First-principles data

At the r2SCAN level, O substituting for N at the Σ7 (21-30) twin boundary in WC-type TaN (substituting on the most compressed N site, one solute atom per 0.90 nm²) (remark: not checked against measurements) shows a segregation energy relative to a substitutional site in bulk TaN (negative = favorable segregation) of -1.18 eV.
According to r²SCAN ΔSCF on r²SCAN+rVV10 geometries, an F atom (bonded to S, and to Zr of the surface) of intact adsorbed SF6 on bare monoclinic ZrO2(-111) (coverage 0.75 per nm²) (remark: not checked against measurements) has an initial-state contribution to the F 1s core-level shift relative to F bonded to S in gas-phase SF6 of 0.82 eV.
According to r²SCAN ΔSCF on r²SCAN+rVV10 geometries, a surface O atom (bonded to H and 2 Ga; level with the adsorbate-free surface's top heavy atom) beside reacted HBr (split into Br (on Ga) and H (on O)) on bare β-Ga2O3(010) (coverage 0.73 per nm²) (remark: its lab check passed, but had no case like this; the surface is metastable, as it has a lower form; other products may be lower) has an EB(O 1s) (adsorbate-free surface E_vac = 0, calibrated to one experimental line) of 538.64 eV, an O 1s BE shift from the substrate signal of 2.29 eV, an initial-state term of ΔEB(O 1s) relative to the substrate line of 1.44 eV and a ΔBE_final(O 1s) vs. substrate peak of 0.85 eV.
At the ωB97M-V/C-PCM//B3LYP-D4 with no outer waters and a literature proton hydration energy level, [Mn(C2H7NO)(H2O)4]²⁺(aq) ⇌ [Mn(C2H7NO)(OH)(H2O)3]⁺(aq) + H⁺(aq) (ligand, in any protonation state: ethanolamine) (remark: the same calculation in ωB97M-V/SMD missed its lab check) shows an acid dissociation constant (pKa) at 25 °C of 9.1.
At the r²SCAN+rVV10 level, the reaction O-H* + O-Sb(NMe2)2* → (O)2Sb(NMe2)* + HNMe2 (later ligand exchange; following O-H* + Sb(NMe2)3 → O-Sb(NMe2)2* + HNMe2; the grafted Sb is bonded to one O of the surface) on OH-terminated amorphous SiO2 (4.1 OH/nm²) (1.45 nm² cell) (remark: one patch of a glass that a learned potential made) shows a d(H–N) at the TS (bond formed) of 1.20 Å, a d(Sb–O) at the TS (bond formed) of 3.12 Å, a d(O–H) at the TS (bond cleaved) of 1.28 Å, a d(Sb–N) at the TS (bond cleaved) of 2.17 Å and a lower bound on ν‡ (imaginary mode, absolute value) of 154 cm⁻¹.
According to HSE06 on r²SCAN geometries, a Ga atom (bonded to 4 O at 1.85 to 1.87 Å) in non-crystalline In–Ga–Zn oxide with [In]:[Ga]:[Zn] = 2:3:1 (defect-free, quenched sample 3) (remark: such values missed their lab check; a learned potential made the glass) has a ⁷¹Ga quadrupole coupling C_Q (eQV_zz/h) of 25.9 MHz.
At the r²SCAN on HSE06 geometries level, W at an interstitial site (W(i)) in corundum (Al2O3) (charge +2, spin 1, about S6 symmetry, nucleus: W with 6 O at 2.08 Å and 2 Al at 2.31 Å, part of the defect and with the most spin) (remark: transition-metal guests' couplings missed their lab check; the orbital term is left out, and may be large; the isotropic part lacks core polarization; in a test radical the isotropic part was over 25% off the all-electron value) shows an anisotropic ¹⁸³W hyperfine coupling constant b (A∥ = a + 2b) of -8.89 MHz.
According to r²SCAN on r²SCAN+rVV10 geometries, a Cl atom (bonded to Hf of the surface; accepting an H bond from O) of reacted SiMe2Cl2 (split into C2H6ClSi (on Hf and O) and Cl (on Hf)) on (-111)-oriented monoclinic HfO2 after surface hydroxylation (2.3 × 10¹⁴ terminal and 2.3 × 10¹⁴ bridging OH groups/cm²) (coverage 0.76 per nm²) (remark: other products may be lower) has an initial-state Bader charge of Cl (no core hole) of -0.69 e, a Q_Bader of Cl (final state, incl. core-hole charge) of 0.05 e and a ΔN_Bader of the adsorbate (core-hole state minus ground state, overestimates charge transfer) of 0.22.
According to harmonic transition-state theory on r²SCAN+rVV10//rev-vdW-DF2, the loss of one Cl atom from adsorbed Al(CH3)2ClF to the Al/Ru-terminated RuAl(110) surface, leaving Al(CH3)2F* and Cl* (remark: the same calculation in rev-vdW-DF2 missed its lab check on barriers; the slab's lower magnetic state isn't used) has a 300 °C reverse rate constant per site at unit coverages, log10(k/s⁻¹) of 8.1.
At the PBEsol on rescaled r²SCAN geometries level, the H-O interstitial pair in Mo in Im-3m (108-site supercell, 2.38 Å apart, sharing 1 host neighbour, H beside 4 Mo, O beside 4 Mo) (remark: not checked against measurements) shows a binding energy Eb (positive values indicate an attractive interaction) of 0.207 eV.
At the HSE06 on r²SCAN geometries level, a Zn atom (bonded to 4 O; 3.51 Å from the defect) at an O vacancy (charge +2; the missing O was bonded to 4 Zn; nearest metals Zn at 1.9 Å, Zn at 2.2 Å, Zn at 2.5 Å, Zn at 2.5 Å and Zn at 3.3 Å) in amorphous oxide of In and Zn in the atomic ratio 1:5 (remark: such values missed their lab check; a learned potential made the glass) shows a C_Q (e²qQ/h) of ⁶⁷Zn of 17.1 MHz.
According to r2SCAN, interstitial Cu near the interface of HfO2/SiO2 on Si(001) (model 2) (2.4 Å into the amorphous SiO2 from interface 3, the second interface of SiO2 with HfO2, bonded to 2 O at charge +1) (remark: one site in one model; shallow levels aren't counted) has a charge state of lowest formation energy over the whole Si band gap of 1 e.
At the HSE06 on r²SCAN+rVV10 geometries level, Gd-doped tetragonal (P42/nmc) HfO2 with Gd on 6.25% of cation sites and compensating vacancies on 1.56% of O sites (clamped to the polar phase's (111) plane at +2% biaxial strain, in its own lowest orientation, one quasi-random Hf30Gd2O63 cell) (remark: the same calculation in r2SCAN+rVV10 missed its lab check; the tetragonal cell is distorted, and is tetragonal only on average) shows a relative energy (polar Pca2_1 film = 0) of 12.3 meV per formula unit.
According to r²SCAN on HSE06 geometries, Hf-site Y adjacent to Hf-site Al (YHf–AlHf) in ordered Hf0.5Zr0.5O2 in Pc (polar orthorhombic phase, Hf and Zr in alternate (001) planes, charge -1, spin 1/2, about C1 symmetry, nucleus: Hf with 7 O at 2.06 to 2.22 Å, 3.63 Å from the atom with the most spin) (remark: this charge is never the stable one) has an atomic spin population (Voronoi partitioning) of -0.002 electrons.
At the harmonic transition-state theory on RPBE//rev-vdW-DF2 level, CH3CH2I* → CH3CHI* + H* on Ru(0001) at an hfac precoverage of 1.3 nm⁻² (1.59 nm² cell, hfac: hexafluoroacetylacetonate) (remark: any barrier to entering the layer is left out; only an estimate, as no saddle converged; further bonds break past the saddle) shows a log10(reaction probability per collision from the gas) at 300 °C, site blocking by the layer ignored of -6.8.
According to r2SCAN, N-site P (PN) in Al7BN8 in Cm (an ordered alloy, on the 2a site with 1 B + 3 Al neighbours at a mean 1.83 Å) has a r_min(P–N), charge state q = +6 of 1.73 Å, an off-centre displacement of the P atom at charge +6 of 1.77 Å, a r_min(P–N), charge state q = +4 of 1.76 Å, an off-centre displacement of the P atom at charge +4 of 1.36 Å, a r_min(P–N), charge state q = +2 of 1.87 Å and an off-centre displacement of the P atom at charge +2 of 0.27 Å.
According to r2SCAN, the 10 non-hydroxyl O atoms (those within 4 Å of the defect) at interstitial H (charge -1; as a hydroxyl; nearest metals Zn at 2.4 Å, Ga at 2.5 Å, Zn at 2.6 Å, Ga at 2.6 Å and In at 3.1 Å) in non-crystalline In–Ga–Zn oxide with [In]:[Ga]:[Zn] = 1:4:1 (remark: not checked against measurements; a learned potential made the glass; metals trap two of the electrons, and in HSE06 such forms are almost never as stable as charge +1; includes a lasting rearrangement of the glass; without the cell's charged background, about 0.2 eV higher per unit of positive charge) has an initial-state contribution to the mean oxygen 1s binding-energy shift from the same atoms in the absence of the defect of 0.00 eV.
At the HISS level, a Se vacancy with added NH near the interface of amorphous HfO2 on monolayer WSe2 (1.6 Å into the monolayer WSe2 from interface 1) (remark: one site in one model; the passivant doesn't stay bonded at the defect; the same calculation in HSE06 missed its lab check) shows a thermodynamic charge transition level ε(0/-2) relative to the valence band maximum of monolayer WSe2 of 1.79 eV.
According to r²SCAN+rVV10, the band of the rock of BH2 bonded to two Ge (mixed with the twist of BH2 bonded to two Ge; one mode per cell) at the reacting site after the step B2H6(g) → BH3* + BH3(g) (at two bonded surface atoms (bare Ge and bare Ge)) on otherwise H-covered Ge(110) (1.4 nm² cell) (remark: the product may have lower forms) has a weight of the assigned motion in the band of 62 %.
According to optB88-vdW//rev-vdW-DF2, the reaction SiH2Cl2* → SiH2Cl* + Cl* on Si-terminated IrSi(011) (axes b < a < c) precovered with 8.9 Cl per nm² (1.57 nm² cell) (remark: the same calculation in rev-vdW-DF2 missed its lab check on clean surfaces' barriers; the layer rearranges into a higher form than its reference, and a lower one may exist) has an activation barrier relative to the adsorbed reactant of 0.98 eV, a transition-state energy relative to the separately adsorbed products of 0.84 eV and a transition-state energy referenced to the vapour-phase reactant of 0.55 eV.
According to rev-vdW-DF2//r²SCAN+rVV10, the reaction Zn* + F* + Hacnac(g) → Zn(acnac)* + HF(g) (acnac = 4-iminopent-2-en-2-olate) at a top Zn atom (originally bonded to 5 F) on ZnF2(110) (1.65 nm² cell) (remark: not checked against measurements) has a reaction energy ΔE for taking up the ligand of -0.47 eV.
At the HSE06 on r²SCAN geometries level, an O atom (bonded to 3 Ga at 1.86 to 1.96 Å) (the higher in coupling of 2 such) in amorphous In-Ga oxide (In:Ga = 1:5) (defect-free, quenched sample 7) (remark: such values missed their lab check; a learned potential made the glass) shows a C_Q (e²qQ/h) of ¹⁷O of 6.39 MHz.
At the ωB97M-V//ωB97X-D3(BJ) level, the product complex of the gas-phase abstraction Al(CH3CH(CH3)O)(CH3)2 + NH2 → Al(CH3CH(CH3)O)(CH2)(CH3) + NH3 (doublet) (remark: not checked against measurements) shows a ΔH_298 with respect to the isolated reactants of -128.1 kJ/mol.
At the r²SCAN on r²SCAN+rVV10 geometries level, the reaction Al-O + HF → Al-F + H-O of one molecule with one Al-O bond in LaAlO3 (amorphous) (at one 1.78 Å bond picked for a low transition state, with the attacked Al bonded to 4 O, and the leaving O to 3 Al and 1 La at angles of 91°, 92° and 175° to the bond) (remark: the same calculation in r2SCAN+rVV10 missed its lab check on reaction energies; a learned potential made the glass; other bonds change too; the search is unsure in glasses with a metal; the molecule falls apart with no barrier; the attacked bond doesn't fully break) shows a reaction energy ΔE referenced to the isolated molecule and the bare glass, negative if favorable of -1.49 eV.
At the r²SCAN+rVV10 level, K adatom on free-standing 1H-MoTe2 monolayer with a Mo monovacancy (remark: this method missed its lab check) shows a binding energy at the most stable site, relative to the free atom (positive = bound) of 2.47 eV, a penetration transition-state energy vs. free atom of 0.43 eV, an adsorption energy at the most stable site relative to bulk K, negative if more stable than the bulk of -1.55 eV, an energy relative to bulk K at the transition state for passing through of 1.35 eV, an energy of the lowest-energy site referenced to the adatom on the pristine sheet of -0.95 eV and a relative energy of the pass-through transition state (zero: adatom on pristine sheet) of 1.94 eV.
At the r²SCAN molecular dynamics level, a lattice Ga atom given an initial recoil energy in GaSb in F-43m (bonded to 4 Sb, 144-atom cell at 0 K, kicked about 3° off [-1-1-1], 68° from pointing at a bonded neighbour, on a line that passes 2.3 Å from the Sb atom 4.5 Å ahead, one trajectory after a recoil of 6.31 eV) shows a recoil atom displacement after 5.19 fs of 0.22 Å, a recoil atom displacement after 7.91 fs of 0.33 Å, a recoil atom displacement after 13.47 fs of 0.55 Å, a recoil atom displacement after 19.22 fs of 0.77 Å, a recoil atom displacement after 28.25 fs of 1.11 Å and a recoil atom displacement after 41.08 fs of 1.55 Å.
At the collision-limit rate theory on ωB97M-V//ωB97X-D3(BJ) level, the gas-phase reaction HfF4 + CH3SH → Hf(CH3S)F3 + HF (remark: this method missed its lab check on rates; no saddle was found, and the real rate may be far lower) shows an upper bound on log10 k_HPL at 100 °C (k in cm³/molecule/s) of -23.1, an upper bound on log10 k_HPL at 200 °C (k in cm³/molecule/s) of -20.2, an upper bound on log10 k_HPL at 300 °C (k in cm³/molecule/s) of -18.3 and an upper bound on log10 k_HPL at 400 °C (k in cm³/molecule/s) of -17.0.
According to PBEsol ΔSCF on HSE06 geometries, a Zn atom (bonded to 4 O at 1.84 to 2.13 Å; 5.4 Å from the defect's centre; 1.7 Å into the amorphous InGaZnO4 from the interface) at an O vacancy with added H (charge +3; 0.3 Å into the amorphous InGaZnO4 from the interface) in a stack of bilayer model 2 of a-SiO2 on top of a-InGaZnO4 (remark: atoms' shifts narrowly missed their lab check; one small model of the interface; includes a wider rearrangement of the stack; atoms move off their sites; the passivant doesn't stay bonded at the defect) has a XPS binding-energy shift of Zn 2p from the same atom's defect-free value of 0.66 eV, a ΔEB^initial(Zn 2p) vs. the same atom without the defect of 0.97 eV and a final-state component of the Zn 2p CLS vs. the same atom in the defect-free cell of -0.31 eV.
According to LAK on r²SCAN geometries, R-3c α-Ga2O3 with 1.56% Mo_Ga (Mo concentration 6.5×10²⁰ cm⁻³) (periodic array of neutral dopants, at the undoped r2SCAN lattice, no spin-orbit coupling) (remark: not checked against measurements) has a percentage contribution of molybdenum to the conduction band minimum (CBM) of 0.3 % and an Ec(minority spin) − Ec(majority spin) of 0.013 eV.
According to optB88-vdW//rev-vdW-DF2, the reaction 2 Co(acac)2(g) + 7 SiCl4(g) → Co2Si(s) + 6 SiCl2(g) + 6 C2H2(g) + 8 CO(g) + 16 HCl(g) (acac: acetylacetonate) (remark: this method missed its lab check, putting depositions too far uphill) has an electronic energy change of the reaction, ΔE of 45.71 eV, a reaction free energy ΔG(T = 200 °C, pi = 1 bar for each gas) of 22.30 eV, a reaction free energy ΔG(T = 300 °C, pi = 1 bar for each gas) of 18.06 eV and a reaction free energy ΔG(T = 400 °C, pi = 1 bar for each gas) of 13.82 eV.
At the rev-vdW-DF2 + harmonic transition-state theory level, inward transport of atomic oxygen at the NiAl (100) facet terminated by aluminum (1.5 O atoms/nm², from its most stable site up to 2.15 Å deep to that 2.15 to 4.3 Å deep) (remark: not checked against measurements) shows a log10 of the rate coefficient in 1/s at 200 °C of 6.5, a log10 of the rate coefficient in 1/s at 300 °C of 7.6 and a log10 of the rate coefficient in 1/s at 400 °C of 8.4.
At the PBE0-D3(BJ) level, the gas-phase reaction [ZnH(OMe)]2 → 2 ZnH(OMe) (remark: not checked against measurements) shows a ΔrS(298 K, 1 bar) of 167 J/(mol K).